Formula, Case, Theory, Remark, Result
clean Ag(100) surface after uptake of 12.0 Br atoms/nm², lateral cell area of 1.33 nm², r²SCAN+rVV10, "a rebuilt layer, which a real surface needn't reach", mean net atomic charge (Bader) of added Br with 4 Ag neighbors -0.48 e; mean length of the Br-Ag bonds formed by added Br with Ag coordination number 4 2.765 Å
clean Mo(100) surface after uptake of 1.3 F atoms/nm², lateral cell area of 0.79 nm², r²SCAN+rVV10, "a rebuilt layer, which a real surface needn't reach; r2SCAN+rVV10's magnetism here may be an artefact", mean net atomic charge (Bader) of added F with 2 Mo neighbors -0.74 e; mean length of the F-Mo bonds formed by added F with Mo coordination number 2 2.131 Å
initially bare wurtzite ZnO(101̄0) with 0.7 O/nm² each replaced by 2 Cl, lateral cell area of 1.34 nm², r²SCAN+rVV10, -, mean net atomic charge (Bader) of added Cl with 3 Zn neighbors -0.63 e; mean length of the Cl-Zn bonds formed by added Cl with Zn coordination number 3 2.392 Å
"initially bare Al(110), after adsorbing 13.3 I per nm²", 0.90 nm² cell, r²SCAN+rVV10, "a rebuilt layer, which a real surface needn't reach", mean net atomic charge (Bader) of added I with 2 Al neighbors -0.74 e; mean length of the I-Al bonds formed by added I with Al coordination number 2 2.755 Å
"hydroxylated α-Al₂O₃(0001) with 15.3 bridging OH/nm², after adsorption of 5.8 HCl/nm²", lateral cell area of 1.37 nm², r²SCAN+rVV10, -, mean Bader charge (added Cl held by hydrogen bonds alone) -0.66 e
"hydroxylated rutile SnO2(110), with 4.7 terminal OH and 4.7 bridging OH per nm², after replacing 7.0 OH per nm² by Cl", lateral cell area of 1.29 nm², r²SCAN+rVV10, sensitive to the slab's thickness, mean net atomic charge (Bader) of added Cl with 1 Sn neighbors -0.58 e; mean length of the Cl-Sn bonds formed by added Cl with Sn coordination number 1 2.359 Å
"initially bare monoclinic ZrO2(-111), after replacing 0.8 O per nm² by S", 1.33 nm² cell, r²SCAN+rVV10, -, mean net atomic charge (Bader) of added S with 3 Zr neighbors -1.22 e; mean length of the S-Zr bonds formed by added S with Zr coordination number 3 2.638 Å
"chlorine-modified β-Si₃N₄(101̄0), obtained from the clean surface by replacing 3.0 N/nm² with 3 Cl apiece", lateral cell area of 1.32 nm², r²SCAN+rVV10, "a rebuilt layer, which a real surface needn't reach; this coverage is unstable against its neighbours, or a lower structure was missed", mean net atomic charge (Bader) of added Cl with 1 Si neighbors -0.78 e; mean length of the Cl-Si bonds formed by added Cl with Si coordination number 1 2.030 Å